LDA gives polar orthorhombic (Pca21) Hf0.75Zr0.25O2 with La on 12.5% of the cation sites and compensating vacancies on 3.12% of the O sites (stress-free, one quasi-random Hf21Zr7La4O62 cell, single domain, axis 1 the long one and 3 along the polarization as counted from fluorite) (remark: not checked against measurements; uncertain, as one strain is very soft) a piezoelectric constant d31 of 0.0 pm/V, a piezoelectric constant d32 of -4.4 pm/V, a piezoelectric constant d15 of 2.9 pm/V and a piezoelectric constant d24 of 7.6 pm/V. PBEsol gives Ca and Si co-doped wurtzite GaN (16.7% and 16.7% of cation sites, respectively) (0 GPa, Ga32Ca8Si8N48 quasirandom supercell, single configuration, one polar domain) (remark: the same calculation in r2SCAN+rVV10 missed its lab check) a piezoelectric constant d31 of -2.3 pm/V and a piezoelectric constant d15 of -4.3 pm/V. r2SCAN gives vacancy-compensated Sm-doped Pca2₁ Hf0.5Zr0.5O2, Sm on 12.5% of cation sites and vacancies on 3.12% of O sites (unstressed, one Hf14Zr14Sm4O62 special quasi-random structure, single-domain, long axis labelled 1, positive 3 along the polarization relative to the fluorite parent phase) (remark: not checked against measurements; the polar phase is strongly distorted) a piezoelectric constant d31 of 0.0 pm/V, a piezoelectric constant d32 of -1.5 pm/V, a piezoelectric constant d15 of 3.5 pm/V and a piezoelectric constant d24 of 11.6 pm/V. r2SCAN gives vacancy-compensated Y-doped Pca2₁ Hf0.5Zr0.5O2, Y on 18.8% of cation sites and vacancies on 4.69% of O sites (unstressed, one Hf13Zr13Y6O61 special quasi-random structure, single-domain, long axis labelled 1, positive 3 along the polarization relative to the fluorite parent phase) (remark: not checked against measurements; the polar phase is strongly distorted; a more distorted form of the stress-free polar phase is lower) a piezoelectric constant d31 of 0.1 pm/V, a piezoelectric constant d32 of -1.7 pm/V, a piezoelectric constant d15 of 1.2 pm/V and a piezoelectric constant d24 of 9.7 pm/V. r2SCAN predicts that wurtzite AlN with Ca on 16.7% of the cation sites and Si on 16.7% of the cation sites (stress-free, one quasi-random Al32Ca8Si8N48 cell, single domain) (remark: the same calculation in r2SCAN+rVV10 missed its lab check) has a piezoelectric constant d31 of -2.3 pm/V and a piezoelectric constant d15 of -3.7 pm/V. PBEsol predicts that polar orthorhombic (Pca21) Hf0.5Zr0.5O2 with Si on 6.25% of the cation sites and uncompensated vacancies on 3.12% of the O sites (stress-free, one quasi-random Hf15Zr15Si2O62 cell, single domain, axis 1 the long one and 3 along the polarization as counted from fluorite) (remark: not checked against measurements; the polar phase is strongly distorted; uncertain, as one strain is very soft) has a piezoelectric constant d31 of -3.4 pm/V, a piezoelectric constant d32 of -1.3 pm/V, a piezoelectric constant d15 of -4.4 pm/V and a piezoelectric constant d24 of 11.2 pm/V. PBEsol predicts that polar orthorhombic (Pca21) Hf0.5Zr0.5O2 with Y on 6.25% of the cation sites, Ge on 3.12% of the cation sites and compensating vacancies on 1.56% of the O sites (stress-free, one quasi-random Zr15Hf14Y2GeO63 cell, single domain, axis 1 the long one and 3 along the polarization as counted from fluorite) (remark: not checked against measurements) has a piezoelectric constant d31 of -3.4 pm/V, a piezoelectric constant d32 of -2.0 pm/V, a piezoelectric constant d15 of -2.5 pm/V and a piezoelectric constant d24 of 10.4 pm/V. HSE06 gives polar orthorhombic (Pca21) ZrO2 with Y on 9.38% of the cation sites and V on 9.38% of the cation sites (stress-free, one quasi-random Zr26Y3V3O64 cell, single domain, axis 1 the long one and 3 along the polarization as counted from fluorite) (remark: not checked against measurements; the polar phase is strongly distorted; uncertain, as one strain is very soft) a piezoelectric constant d31 of -13.9 pm/V, a piezoelectric constant d32 of -4.9 pm/V, a piezoelectric constant d15 of -75.1 pm/V and a piezoelectric constant d24 of 15.4 pm/V. HSE06 gives Li and Ta co-doped wurtzite GaN (12.5% and 12.5% of cation sites, respectively) (0 GPa, Ga36Li6Ta6N48 quasirandom supercell, single configuration, one polar domain) (remark: the same calculation in r2SCAN+rVV10 missed its lab check) a piezoelectric constant d31 of -1.1 pm/V and a piezoelectric constant d15 of -2.2 pm/V. r2SCAN gives La:HfO2 (polar Pca2_1, 12.5% cation substitution, dopants clustered on adjacent sites, compensating vacancies on 3.12% of O sites) (zero external stress, Hf28La4O62 periodic cell, one domain, index 1 for the long axis and 3 for the polar axis, pointing along P relative to fluorite) (remark: not checked against measurements; the polar phase is strongly distorted; uncertain, as one strain is very soft) a piezoelectric constant d31 of -1.4 pm/V, a piezoelectric constant d32 of -2.1 pm/V, a piezoelectric constant d15 of 4.8 pm/V and a piezoelectric constant d24 of 20.3 pm/V. PBEsol gives wurtzite Al0.67Sc0.33N with Be on 8.33% of the cation sites and O on 8.33% of the anion sites (0 GPa, Al28Sc16Be4N44O4 quasirandom supercell, single configuration, one polar domain) (remark: the same calculation in r2SCAN+rVV10 missed its lab check; uncertain, as one strain is very soft) a piezoelectric constant d31 of -9.8 pm/V and a piezoelectric constant d15 of -1.8 pm/V. HSE06 predicts that polar orthorhombic (Pca21) ZrO2 with Tm on 18.8% of the cation sites and compensating vacancies on 4.69% of the O sites (stress-free, one quasi-random Zr26Tm6O61 cell, single domain, axis 1 the long one and 3 along the polarization as counted from fluorite) (remark: not checked against measurements; the polar phase is strongly distorted) has a piezoelectric constant d31 of 1.8 pm/V, a piezoelectric constant d32 of -2.9 pm/V, a piezoelectric constant d15 of 2.4 pm/V and a piezoelectric constant d24 of 7.6 pm/V. r2SCAN predicts that polar orthorhombic (space group No. 29) HfO2 co-substituted with Al (6.25% of cation sites) and Sc (6.25% of cation sites) plus compensating O-site vacancies (3.12% of O sites) (unstressed, one Hf28Al2Sc2O62 special quasi-random structure, single-domain, long axis labelled 1, positive 3 along the polarization relative to the fluorite parent phase) (remark: not checked against measurements; uncertain, as one strain is very soft) has a piezoelectric constant d31 of 7.7 pm/V, a piezoelectric constant d32 of -14.1 pm/V, a piezoelectric constant d15 of -13.1 pm/V and a piezoelectric constant d24 of 63.1 pm/V. r2SCAN+rVV10 predicts that vacancy-compensated Cd-doped Pca2₁ Hf0.5Zr0.5O2, Cd on 9.38% of cation sites and vacancies on 4.69% of O sites (unstressed, one Zr15Hf14Cd3O61 special quasi-random structure, single-domain, long axis labelled 1, positive 3 along the polarization relative to the fluorite parent phase) (remark: not checked against measurements; the polar phase is strongly distorted; a more distorted form of the stress-free polar phase is lower) has a piezoelectric constant d31 of 2.6 pm/V, a piezoelectric constant d32 of -2.3 pm/V, a piezoelectric constant d15 of 9.8 pm/V and a piezoelectric constant d24 of 24.5 pm/V. LDA gives Ga/Nb co-substituted Pca2₁ Hf0.5Zr0.5O2 (Ga on 12.5% of cation sites, Nb on 12.5% of cation sites) (unstressed, one Hf12Zr12Ga4Nb4O64 special quasi-random structure, single-domain, long axis labelled 1, positive 3 along the polarization relative to the fluorite parent phase) (remark: not checked against measurements; uncertain, as one strain is very soft) a piezoelectric constant d31 of -6.0 pm/V, a piezoelectric constant d32 of -2.7 pm/V, a piezoelectric constant d15 of -5.2 pm/V and a piezoelectric constant d24 of 13.6 pm/V. PBEsol gives polar orthorhombic (Pca21) Hf0.5Zr0.5O2 with Al on 12.5% of the cation sites and Ta on 12.5% of the cation sites (stress-free, one quasi-random Hf12Zr12Al4Ta4O64 cell, single domain, axis 1 the long one and 3 along the polarization as counted from fluorite) (remark: not checked against measurements; uncertain, as one strain is very soft) a piezoelectric constant d31 of -32.6 pm/V, a piezoelectric constant d32 of -2.1 pm/V, a piezoelectric constant d15 of -15.4 pm/V and a piezoelectric constant d24 of -9.8 pm/V. HSE06 predicts that wurtzite-type AlN with scandium on 50% of the cation sites, segregated to every second (0001) plane (fully relaxed Al24Sc24N48 supercell, single-domain) has a piezoelectric constant d31 of -8.0 pm/V and a piezoelectric constant d15 of -3.8 pm/V. LDA gives wurtzite GaN with Li on 8.33% of the cation sites and P on 8.33% of the cation sites (stress-free, one quasi-random Ga40Li4P4N48 cell, single domain) (remark: the same calculation in r2SCAN+rVV10 missed its lab check) a piezoelectric constant d31 of -1.6 pm/V and a piezoelectric constant d15 of -3.4 pm/V. HSE06 predicts that Zn and Hf co-doped wurtzite Al0.67Sc0.33N (8.33% and 8.33% of cation sites, respectively) (0 GPa, Al24Sc16Hf4Zn4N48 quasirandom supercell, single configuration, one polar domain) (remark: the same calculation in r2SCAN+rVV10 missed its lab check; uncertain, as one strain is very soft) has a piezoelectric constant d31 of -15.9 pm/V and a piezoelectric constant d15 of -2.0 pm/V. PBEsol predicts that polar orthorhombic (Pca21) Hf0.5Zr0.5O2 with Tb on 12.5% of the cation sites and compensating vacancies on 3.12% of the O sites (stress-free, one quasi-random Hf14Zr14Tb4O62 cell, single domain, axis 1 the long one and 3 along the polarization as counted from fluorite) (remark: not checked against measurements) has a piezoelectric constant d31 of 2.9 pm/V, a piezoelectric constant d32 of -3.5 pm/V, a piezoelectric constant d15 of 4.6 pm/V and a piezoelectric constant d24 of 11.3 pm/V. r2SCAN+rVV10 gives polar orthorhombic (Pca21) ZrO2 with La on 6.25% of the cation sites, Gd on 6.25% of the cation sites and compensating vacancies on 3.12% of the O sites (stress-free, one quasi-random Zr28La2Gd2O62 cell, single domain, axis 1 the long one and 3 along the polarization as counted from fluorite) (remark: not checked against measurements; the polar phase is strongly distorted; uncertain, as one strain is very soft) a piezoelectric constant d31 of 16.3 pm/V, a piezoelectric constant d32 of -9.0 pm/V, a piezoelectric constant d15 of 11.8 pm/V and a piezoelectric constant d24 of 29.7 pm/V. LDA gives vacancy-compensated Sc-doped Pca2₁ Hf0.5Zr0.5O2, Sc on 12.5% of cation sites and vacancies on 3.12% of O sites (unstressed, one Hf14Zr14Sc4O62 special quasi-random structure, single-domain, long axis labelled 1, positive 3 along the polarization relative to the fluorite parent phase) (remark: not checked against measurements; the polar phase is strongly distorted) a piezoelectric constant d31 of 4.6 pm/V, a piezoelectric constant d32 of -4.1 pm/V, a piezoelectric constant d15 of 6.3 pm/V and a piezoelectric constant d24 of 16.0 pm/V. LDA predicts that vacancy-compensated Er-doped Pca2₁ Hf0.5Zr0.5O2, Er on 12.5% of cation sites and vacancies on 3.12% of O sites (unstressed, one Hf14Zr14Er4O62 special quasi-random structure, single-domain, long axis labelled 1, positive 3 along the polarization relative to the fluorite parent phase) (remark: not checked against measurements) has a piezoelectric constant d31 of 4.6 pm/V, a piezoelectric constant d32 of -3.9 pm/V, a piezoelectric constant d15 of 4.9 pm/V and a piezoelectric constant d24 of 14.4 pm/V. LDA predicts that La/Ta co-substituted Pca2₁ ZrO2 (La on 12.5% of cation sites, Ta on 12.5% of cation sites) (unstressed, one Zr24La4Ta4O64 special quasi-random structure, single-domain, long axis labelled 1, positive 3 along the polarization relative to the fluorite parent phase) (remark: not checked against measurements; uncertain, as one strain is very soft) has a piezoelectric constant d31 of -4.3 pm/V, a piezoelectric constant d32 of -2.2 pm/V, a piezoelectric constant d15 of -1.9 pm/V and a piezoelectric constant d24 of 17.3 pm/V.